DFT results

rev-vdW-DF2 predicts that Rh in place of one Ti atom 4.6 Å below the Si/Ti-terminated C54-TiSi2(131) surface (axes a < b < c) has a height of Rh above the clean surface's top atoms of -4.61 Å, a displacement of Rh from the lattice site of 0.02 Å, a distance from Rh to the nearest Si of 2.53 Å, a Bader charge of Rh of -0.76 e and a largest displacement of a host atom of 0.21 Å.

rev-vdW-DF2 predicts that Rh in place of one Al atom 2.7 Å below the Al-terminated γ-TiAl(110) surface (indices of the four-atom cell) has a height of Rh above the clean surface's top atoms of -2.80 Å, a displacement of Rh from the lattice site of 0.06 Å, a distance from Rh to the nearest Al of 2.70 Å, a distance from Rh to the nearest Ti of 2.80 Å, a Bader charge of Rh of -2.21 e and a largest displacement of a host atom of 0.08 Å.

rev-vdW-DF2 gives the Rh_Ti defect 0.2 Å beneath the Si/Ti-terminated (0001) surface of Ti5Si3 a height of Rh above the clean surface's top atoms of -0.42 Å, a displacement of Rh from the lattice site of 0.24 Å, a distance from Rh to the nearest Si of 2.41 Å, a distance from Rh to the nearest Ti of 2.85 Å, a Bader charge of Rh of -1.08 e and a largest displacement of a host atom of 0.15 Å.

rev-vdW-DF2 gives Rh substituting for one Ti atom at a depth of 4.0 Å in Al-terminated Al3Ti(110) a height of Rh above the clean surface's top atoms of -4.07 Å, a displacement of Rh from the lattice site of 0.05 Å, a distance from Rh to the nearest Al of 2.61 Å, a Bader charge of Rh of -2.00 e and a largest displacement of a host atom of 0.08 Å.

rev-vdW-DF2 gives the Rh_Ti defect 5.1 Å beneath the Si/Ti-terminated (210) surface of TiSi (axes b < c < a) a height of Rh above the clean surface's top atoms of -5.11 Å, a displacement of Rh from the lattice site of 0.03 Å, a distance from Rh to the nearest Si of 2.51 Å, a Bader charge of Rh of -0.70 e and a largest displacement of a host atom of 0.09 Å.